DFT results

We ran DFT (PBE) on S on the Cl site (SCl) (next to 2 Ti) in a sheet of ZnTiO2Cl2 (1-in-8 replacement) (remark: doubtful) and found that its VBM depth below vacuum is 7.51 eV.